Computed values

Within LDA, a sheet of Sn2GeTe5Se is found to have a calculated energy band gap of 0.00 eV.
Within PBE, a substitutional W impurity at the Nb site in BNbO4 in I4_1/amd (1 in 6) is found to have a net spin magnetic moment per cell of 1 μ_B and a highest spin moment of any atom of 0.373 μ_B.
The (110) facet of AlCu2Ag2 in I4mm (8.4 Å film) was studied in PBEsol, where its mean nearest-neighbour distance equals 2.532 angstrom, its extent of the slab's atomic coordinates along the surface normal equals 6.521 angstrom and its shortest nearest-neighbor distance equals 2.441 angstrom.
SnTi3O8 in R-3 was studied in r²SCAN (remark: doubtful: it includes the strain energy of another functional's geometry), where its enthalpy of formation equals -2.81 eV per atom.
Within LDA, a neutral I vacancy defect (site 2 of 2) in Ge3Br2I4 in P-3m1 (36-atom cell) (remark: doubtful: the moment doesn't fit the electron count, so bands are partly filled on this k-mesh) is found to have a calculated maximum gap around the Fermi energy of 0.997 eV and a calculated E_gap (HOMO-LUMO) of 0.000 eV.
Within PBEsol, a substitutional B impurity at the C site in NbHfCN in R3m (1 in 7) is found to have a D(E) averaged from about 0.4 eV below to about 0.4 eV above E_F of 0.314 states/eV per atom.
Within PBE, the (100) facet of AlGa2AsSb2 in Imm2 (8.6 Å film) is found to have an E_vac − E_VBM of 4.70 eV.
Within r²SCAN+rVV10, a neutral S vacancy defect (site 3 of 7) in Sn4S7Se in P3m1 (36-atom cell) is found to have a calculated maximum gap around the Fermi energy of 0.761 eV and a calculated E_gap (HOMO-LUMO) of 0.761 eV.
Within r²SCAN, the (001) surface of Cu in Fm-3m (14.3 Å film) is found to have a mean nearest-neighbour distance of 2.509 angstrom, an extent of the slab's atomic coordinates along the surface normal of 12.42 angstrom and a shortest nearest-neighbor distance of 2.489 angstrom.
Within r²SCAN+D3(BJ), MoTaSSe3 in P3m1 (remark: doubtful) is found to have a D(E) averaged from about 0.4 eV below to about 0.4 eV above E_F of 0.352 states/eV per atom.
Within PBE, MgAuCa6 in C2/m is found to have a shortest nearest-neighbor distance of 2.978 angstrom.
A substitutional Ge impurity at the N site (site 2 of 6) in ScInN2 in Cm (1 in 18) was studied in PBEsol, where its substitution energy equals 3.68 eV.